| Compound | Symmetry | System | Method | Remark | Result |
|---|---|---|---|---|---|
| wurtzite aluminum nitride | P6_3mc, #186 | nearest-neighbor N_i–H_i pair, in its lowest form at each charge | DFT-HSE06 | not checked against measurements | defect level E(0/-2) − E_v, hydrostatic strain with ΔV/V₀ = -1.5% 4.398 eV; defect level E(0/-2) − E_v, hydrostatic strain with ΔV/V₀ = +1.5% 4.377 eV; ε(0/-2) − E_VBM at -2% biaxial (001) strain 4.700 eV; ε(0/-2) − E_VBM at +2% biaxial (001) strain 4.200 eV; ε(0/-2) − E_VBM for the lowest-energy orientation under [100] uniaxial stress at -1% strain 4.465 eV; ε(0/-2) − E_VBM for the lowest-energy orientation under [100] uniaxial stress at +1% strain 4.357 eV |
| 4H-silicon carbide | P6_3mc, #186 | Mo_Si center, in its lowest form at each charge | DFT-HSE06 | its two charges lie on unlike sites or axes; not checked against measurements | defect level E(+2/+1) − E_v, hydrostatic strain with ΔV/V₀ = -1.5% 0.544 eV; defect level E(+2/+1) − E_v, hydrostatic strain with ΔV/V₀ = +1.5% 0.510 eV; ε(+2/+1) − E_VBM at -2% biaxial (001) strain 0.532 eV; ε(+2/+1) − E_VBM at +2% biaxial (001) strain 0.359 eV; ε(+2/+1) − E_VBM for the lowest-energy orientation under [100] uniaxial stress at -1% strain 0.460 eV; ε(+2/+1) − E_VBM for the lowest-energy orientation under [100] uniaxial stress at +1% strain 0.467 eV |
| silicon-I | - | nearest-neighbor V_Si–B_Si pair, in its lowest form at each charge | DFT-HSE06 | - | defect level E(+1/0) − E_v, hydrostatic strain with ΔV/V₀ = -1.5% 0.186 eV; defect level E(+1/0) − E_v, hydrostatic strain with ΔV/V₀ = +1.5% 0.294 eV; charge transition level ε(+1/0) relative to the VBM at +2% biaxial strain in the (001) plane, most favorable defect orientation 0.093 eV; ε(+1/0) − E_VBM for the lowest-energy orientation under [110] uniaxial stress at +1% strain 0.208 eV |
| o-hafnium oxide | Pca2_1, #29 | nearest-neighbor Ti_Hf–C_O pair, in its lowest form at each charge | DFT-HSE06 | its two charges lie on unlike sites or axes; not checked against measurements | defect level E(+2/-2) − E_v, hydrostatic strain with ΔV/V₀ = -1.5% 3.356 eV; defect level E(+2/-2) − E_v, hydrostatic strain with ΔV/V₀ = +1.5% 3.310 eV; ε(+2/-2) − E_VBM at -2% biaxial (001) strain 3.338 eV; ε(+2/-2) − E_VBM at +2% biaxial (001) strain 3.303 eV; (+2/-2) charge transition level above the VBM at -1% strain under uniaxial stress along [100] 3.331 eV; (+2/-2) charge transition level above the VBM at +1% strain under uniaxial stress along [100] 3.330 eV |